Computed values

h-BN, 1.5 GPa
functional: rev-vdW-DF2
ΔV/V: -3.662 %

Sr2HfTiO6 (P4/mmm), at 12 GPa
functional: DFT (PBEsol)
ΔV/V: -5.741 %

ScInGa2O6 (R3), at 3 GPa
functional: DFT (PBEsol)
ΔV/V: -1.610 %

CuBa2Te3 (P-6, #174), 2 GPa
functional: DFT (PBEsol)
ΔV/V: -7.772 %

GaB2N2As (P3m1, #156), 7.5 GPa
functional: DFT (PBEsol)
ΔV/V: -3.631 %

Ga2BAs3 (P3m1, #156), 1 GPa
functional: DFT (r2SCAN)
ΔV/V: -1.129 %

hcp Mg (P6_3/mmc, #194), 2 GPa
functional: DFT (r2SCAN)
ΔV/V: -4.440 %

HfNbGe2O8 (P-4m2), at 3 GPa
functional: DFT (PBE)
ΔV/V: -2.103 %

Zn2MgO3 (P3m1, #156), 2 GPa
functional: DFT (PBE)
ΔV/V: -1.510 %

Mn2CaSb2 (P-3m1, #164), 4 GPa
functional: DFT (PBE)
ΔV/V: -7.719 %

ReVSTe3 (P3m1, #156), 2 GPa
functional: r2SCAN+D3(BJ)
ΔV/V: -5.017 %

Al2YSi2 (P-3m1, #164), 2 GPa
functional: DFT (PBEsol)
ΔV/V: -2.248 %

Ni4Mn4Co4Cu3Fe (I4mm, #107), 2.5 GPa
functional: DFT (PBE)
ΔV/V: -1.399 %

CaRu2ZrO6 (R32), at 10 GPa
functional: DFT (PBEsol)
ΔV/V: -4.564 %

Al2SrSi2 (P-3m1, #164), 1.5 GPa
functional: DFT (r2SCAN)
ΔV/V: -2.222 %

ordered Hf0.5Ti0.5O2 (I-4m2, #119), 3 GPa
functional: DFT (PBEsol)
ΔV/V: -1.546 %

SnTiPb2O6 (P4/mmm, #123), 8 GPa
functional: DFT (PBEsol)
ΔV/V: -4.051 %

BaSi2 (P6/mmm, #191), 2 GPa
functional: DFT (PBEsol)
ΔV/V: -3.011 %

ordered SnHf0.5Ti0.5O3 (I4mm, #107), 12 GPa
functional: DFT (PBEsol)
ΔV/V: -7.563 %

3R-WS2, 1.5 GPa
functional: PBE+D3(BJ)
ΔV/V: -2.608 %

ordered HfS1.5Se0.5 (P3m1, #156), 8 GPa
functional: PBE+D3(BJ)
ΔV/V: -12.76 %

ZrHf2O6 (P-3m1, #164), 5 GPa
functional: DFT (PBEsol)
ΔV/V: -1.825 %

GeSi3C3Sn (P3m1, #156), 4.5 GPa
functional: rev-vdW-DF2
ΔV/V: -4.761 %

MoSi2-type AlAu2 (I4/mmm, #139), 8 GPa
functional: DFT (PBEsol)
ΔV/V: -4.481 %